Simulation summary

formula	system	functional	remark	thermodynamic threshold energy at 0 K [eV]
dissociative (e,2e) reaction of gas-phase CHF2O leading to neutral CHF2 and the O⁺ ion	parent molecule: difluoromethoxy radical	ωB97M-V//ωB97X-D3(BJ)	not checked against measurements; unsure, as CCSD(T) disagrees	18.12
e + RuBr4 → Br + RuBr3+ + 2e (dissociative ionization, gas phase)	-	PBE0-D3(BJ)//ωB97X-D3(BJ)	not checked against measurements; a ground state's spin is unsure	11.12
reaction VO(NH2)3(g) + e⁻ → VO(NH2)2(g) + NH2⁺(g) + 2e⁻	-	B2GP-PLYP-D3(BJ)//ωB97X-D3(BJ)	not checked against measurements	14.54
gas-phase dissociative electron attachment e⁻ + GeMeF → GeMe⁻ + F	-	B2GP-PLYP-D3(BJ)//ωB97X-D3(BJ)	not checked against measurements	4.69
the gas-phase dissociative electron attachment e⁻ + GeCl(NH2)3 → GeCl(NH2)2 + NH2⁻	-	CCSD(T)//ωB97X-D3(BJ)	not checked against measurements	3.06
the gas-phase ion-pair formation e⁻ + IrCl2(NH2) → IrCl(NH2)⁺ + Cl⁻ + e⁻	-	r2SCAN-D4//ωB97X-D3(BJ)	not checked against measurements	8.33
gas-phase dissociative electron attachment e⁻ + GeMe3(OAc) → GeMe3 + OAc⁻	-	B2GP-PLYP-D3(BJ)//ωB97X-D3(BJ)	not checked against measurements	1.31
gas-phase dissociative electron attachment e⁻ + AlMe3(AsH3) → AlMe2(AsH3)⁻ + CH3	-	CCSD(T)//ωB97X-D3(BJ)	not checked against measurements	2.74